[optB88-vdW] Ti3VC2N2 (R3m), S substituting for C (next to 3 Ti and 3 V), 25% S: DOS near E_F (about ±0.4 eV) = 0.460 states/eV per atom
[PBEsol] AuGaAl (I-4m2, No. 119), silver replacing gold (Ag(Au)), under +4.5% of biaxial strain in the (001) plane, 25% Ag: DOS near E_F (about ±0.4 eV) = 0.317 states/eV per atom
[r²SCAN] Mo (Im-3m, No. 229): DOS near E_F (about ±0.4 eV) = 0.599 states/eV per atom
[LDA] B2NAs (C2/m, No. 12), under +3% of biaxial strain in the (010) plane (on the ordered crystal's own axes): DOS near E_F (about ±0.4 eV) = 0.126 states/eV per atom
[PBE] NbSiC2 (P3m1, No. 156), phosphorus replacing carbon (P(C)) (next to 4 Si), 1 in 16: DOS near E_F (about ±0.4 eV) = 0.311 states/eV per atom
[LDA] K2BiPb3 (R-3m) (remark: doubtful: the k-mesh, or the interpolation on it, may be too coarse): DOS near E_F (about ±0.4 eV) = 0.438 states/eV per atom
[LDA] MoGaAs (Fmm2, No. 42), under +0.8% of biaxial strain in the (110) plane: DOS near E_F (about ±0.4 eV) = 0.286 states/eV per atom
[optB88-vdW] HfPtSe3Te (Pm, No. 6), iodine replacing selenium (I(Se)) (site 1 of 3), 16.7% I: DOS near E_F (about ±0.4 eV) = 0.444 states/eV per atom
[PBEsol] Os4Cd3Si3 (C2/m, No. 12), neutral vacant silicon site (Va(Si)) (next to 2 Cd, 5 Os and 5 Si), 30-atom cell: DOS near E_F (about ±0.4 eV) = 0.676 states/eV per atom
[r2SCAN+D4] GaAlNAs (Pmm2): DOS near E_F (about ±0.4 eV) = 0.085 states/eV per atom
[PBEsol] Hf2Zr2C3 (R3m): DOS near E_F (about ±0.4 eV) = 0.367 states/eV per atom
[PBE] Hf4TiN5 (R-3m, No. 166), neutral vacant hafnium site (Va(Hf)) (site 2 of 2), 30-atom cell: DOS near E_F (about ±0.4 eV) = 0.254 states/eV per atom